Calculated properties

Task: estimate the hybrid DFT (HSE06) result for Na3(CO3)F in R-3c, #167.
Answer: theoretical minimum direct band gap 6.35 eV and theoretical band gap including spin-orbit coupling 6.35 eV

Q: What does hybrid DFT (HSE06) give for SrCa2I6 in C2/m, #12?
A: The theoretical minimum direct band gap is 4.68 eV, the theoretical band gap including spin-orbit coupling is 4.21 eV and the theoretical spin-orbit-corrected direct band-gap energy is 4.40 eV.